| Compound | Space group | Case | Method | Unit-cell parameter a [angstrom] | Unit-cell parameter c [angstrom] | Doped-site bond distance d$_{avg}$, averaged over the 6 nearest neighbours [angstrom] | Relative change in volume per atom [%] |
|---|---|---|---|---|---|---|---|
| O6 Sr1 Ta2 | P4/mmm | substitutional niobium on the tantalum site, 1 in 8 | DFT-r2SCAN | 3.932 | 7.974 | 1.989 | 0.059 |